Simulation summary

the (11-20) rhombohedral BiSrBaAt surface (R3m) (7.5 Å film) was studied in hybrid DFT (HSE06), where its mean nearest-neighbor separation equals 3.340 Å, its slab thickness d between the centres of the outermost atoms equals 5.216 Å and its separation of the closest pair of atoms equals 3.210 Å.
Within DFT (r2SCAN), the (11-20) surface of IrRh2CoAl4 (R-3m) (8.3 Å film) is found to have a mean nearest-neighbor separation of 2.491 Å, a slab thickness d between the centres of the outermost atoms of 6.418 Å and a separation of the closest pair of atoms of 2.419 Å.
the (110) tetragonal PdPt₂Co surface (P4/mmm) (5.7 Å film) was studied in DFT (r2SCAN), where its mean nearest-neighbor separation equals 2.629 Å, its slab thickness d between the centres of the outermost atoms equals 3.982 Å and its separation of the closest pair of atoms equals 2.578 Å.
Within DFT (r2SCAN), the (110) tetragonal Mo₅Ta₄Ti surface (P4/mmm) (4.5 Å film) is found to have a mean nearest-neighbor separation of 2.637 Å, a slab thickness d between the centres of the outermost atoms of 2.133 Å and a separation of the closest pair of atoms of 2.609 Å.
the (110) tetragonal VTiC surface (I4₁md) (4.3 Å film) was studied in DFT (r2SCAN), where its mean nearest-neighbor separation equals 2.000 Å, its slab thickness d between the centres of the outermost atoms equals 2.573 Å and its separation of the closest pair of atoms equals 1.960 Å.
the (100) tetragonal Al₂Ga₂Mg surface (I4/mmm) (4.1 Å film) was studied in DFT (r2SCAN), where its mean nearest-neighbor separation equals 2.623 Å, its slab thickness d between the centres of the outermost atoms equals 2.455 Å and its separation of the closest pair of atoms equals 2.538 Å.
Within DFT (r2SCAN), the (110) tetragonal NbTiC₂ surface (P4/mmm) (4.4 Å film) is found to have a mean nearest-neighbor separation of 2.130 Å, a slab thickness d between the centres of the outermost atoms of 2.245 Å and a separation of the closest pair of atoms of 2.128 Å.
The (10-10) surface of Sc4PdCu2Ga (R-3m) (5.3 Å film) was studied in DFT (r2SCAN), where its mean nearest-neighbor separation equals 2.651 Å, its slab thickness d between the centres of the outermost atoms equals 3.924 Å and its separation of the closest pair of atoms equals 2.576 Å.
the (010) orthorhombic PtHfSi₂ surface (Pmn2₁) (17.1 Å film) was studied in DFT (r2SCAN), where its mean nearest-neighbor separation equals 2.525 Å, its slab thickness d between the centres of the outermost atoms equals 16.13 Å and its separation of the closest pair of atoms equals 2.350 Å.
Within hybrid DFT (HSE06), the (100) surface of Pb2HgS3 (C2/m) (12.0 Å film) is found to have a mean nearest-neighbor separation of 2.602 Å, a slab thickness d between the centres of the outermost atoms of 10.12 Å and a separation of the closest pair of atoms of 2.460 Å.
Within DFT (r2SCAN), the (11-20) hexagonal SnZnBa surface (P6₃/mmc) (7.0 Å film) is found to have a mean nearest-neighbor separation of 2.909 Å, a slab thickness d between the centres of the outermost atoms of 5.020 Å and a separation of the closest pair of atoms of 2.580 Å.
the (100) tetragonal Ni₈Mo surface (I4/mmm) (11.2 Å film) was studied in DFT-PBEsol, where its mean nearest-neighbor separation equals 2.429 Å, its slab thickness d between the centres of the outermost atoms equals 9.777 Å and its separation of the closest pair of atoms equals 2.352 Å.
the (010) monoclinic ZnCd₂Te₃ surface (Cc) (6.7 Å film) was studied in hybrid DFT (HSE06), where its mean nearest-neighbor separation equals 2.673 Å, its slab thickness d between the centres of the outermost atoms equals 4.962 Å and its separation of the closest pair of atoms equals 2.600 Å.
Within DFT (r2SCAN), the (11-20) hexagonal Ru₇Mo surface (P-6m2) (6.8 Å film) is found to have a mean nearest-neighbor separation of 2.547 Å, a slab thickness d between the centres of the outermost atoms of 5.510 Å and a separation of the closest pair of atoms of 2.484 Å.
Within DFT (r2SCAN), the (100) surface of GaAlNAs (Pmn21) (6.9 Å film) is found to have a mean nearest-neighbor separation of 2.008 Å, a slab thickness d between the centres of the outermost atoms of 6.412 Å and a separation of the closest pair of atoms of 1.805 Å.
Within DFT-PBEsol, the (110) facet of orthorhombic NpSb₂ (neptunium diantimonide) (Cmce) (8.6 Å film) is found to have a mean nearest-neighbor separation of 2.996 Å, a slab thickness d between the centres of the outermost atoms of 6.452 Å and a separation of the closest pair of atoms of 2.934 Å.